| Formula | Space group | System | Functional | Remark | M_tot per cell [μ_B] | Largest atomic spin magnetic moment [μ_B] |
|---|---|---|---|---|---|---|
| Mg₃Cd₃Zn₂O₈ | Amm2, No. 38 | neutral cadmium vacancy (V_Cd) (site 1 of 2), 32-atom cell | SOGGA11-X | doubtful | 0.500 | 0.188 |
| Sr₃IrO₆ | R3̄, No. 148 | sulfur replacing oxygen (S_O) (site 1 of 2), 1 in 24 | r2SCAN | not the ground state | 12 | 1.398 |
| Ag₂CdGeS₄ | I4̄2m, No. 121 | manganese replacing silver (Mn_Ag), 1 in 8 | PBEsol | doubtful: the moment doesn't fit the electron count, so bands are partly filled on this k-mesh | 4.222 | 3.783 |
| KCdN₃O₆ | R3, No. 146 | strontium replacing potassium (Sr_K), 1 in 4 | r2SCAN | - | 1 | 0.078 |
| Li₂AlBS₄ | I4̄, No. 82 | germanium replacing boron (Ge_B), 1 in 8 | AM05 | - | 0.997 | 0.206 |
| BN | F4̄3m, No. 216 | carbon replacing nitrogen (C_N), 1 in 27 | optB88-vdW | doubtful | 0.476 | 0.099 |
| NbVO₅ | Pnma, No. 62 | gold replacing vanadium (Au_V), 1 in 4 | PBEsol | doubtful: the moment doesn't fit the electron count, so bands are partly filled on this k-mesh | 1 | 0.288 |
| M'-YTaO4 | P2/c | N substituting for O (3-fold site), 6.25% N | r2SCAN | - | 1 | 0.540 |
| In₃AlSe₆ | Cm, No. 8 | zirconium replacing indium (Zr_In) (4-fold site), 1 in 12 | LDA | doubtful | 0.233 | 0.063 |
| Zn₆SSe₂Te₃ | Cm, No. 8 | antimony replacing selenium (Sb_Se) (site 2 of 2), 1 in 4 | PBEsol | doubtful: it relaxed to a cell whose proportions differ from the given one's by over 8% | 0.333 | 0.076 |
| CaGeO₃ perovskite | Pnma, No. 62 | arsenic replacing oxygen (As_O) (5-fold site), 1 in 24 | r²SCAN+rVV10 | - | 1 | 0.365 |
| monoclinic In₂Ge₂O₇ | - | rhenium replacing germanium (Re_Ge), 1 in 8 | PBEsol | doubtful: the moment doesn't fit the electron count, so bands are partly filled on this k-mesh | 2.124 | 0.845 |
| Li2O | Fm-3m | As substituting for O, 1 in 16 | r²SCAN+D3(BJ) | - | 1 | 0.347 |
| YSc₄In₃N₈ | P2/m, No. 10 | carbon replacing nitrogen (C_N) (next to 4 In and 2 Sc), 1 in 16 | r²SCAN+D3(BJ)-ATM | doubtful: the moment doesn't fit the electron count, so bands are partly filled on this k-mesh | 0.842 | 0.335 |
| Sc3InO6 | R-3 | Pb substituting for Sc (site 1 of 2), 1 in 12 | PBEsol | - | 0.996 | 0.252 |
| cubic antiperovskite Ca₃GeO | - | tantalum replacing calcium (Ta_Ca), 1 in 24 | PBEsol | doubtful: the moment doesn't fit the electron count, so bands are partly filled on this k-mesh | 2.25 | 0.955 |
| AlSCl | P2₁/m, No. 11 | silicon replacing aluminum (Si_Al), 1 in 8 | r²SCAN+D3(BJ) | - | 1 | 0.231 |
| NaNb₃O₈ | Pmmn, No. 59 | hafnium replacing niobium (Hf_Nb) (4-fold site), 1 in 12 | PBEsol | - | 1 | 0.248 |
| CuBC₄N₄ | P4̄3m, No. 215 | antimony replacing carbon (Sb_C), 1 in 16 | LDA | doubtful | 0.335 | 0.032 |
| Cs₂LiMnO₄ | Cmc2₁, No. 36 | chlorine replacing oxygen (Cl_O) (site 2 of 3), 1 in 16 | r2SCAN | - | 9 | 2.340 |
| CdZn₅O₆ | C2/m, No. 12 | neutral zinc vacancy (V_Zn) (site 3 of 3), 24-atom cell | r²SCAN+D3(BJ)-ATM | - | 2 | 0.186 |
| hexagonal InGaO3 | P63/mmc | Ca substituting for In, 1 in 6 | r2SCAN | - | 1.002 | 0.073 |
| paratellurite (TeO₂) | - | bromine replacing oxygen (Br_O), 1 in 16 | BLYP | - | 1 | 0.369 |
| Ca₃ZnMnO₆ | R3̄c, No. 167 | copper replacing zinc (Cu_Zn), 1 in 4 | PBEsol | not the ground state | 11 | 2.470 |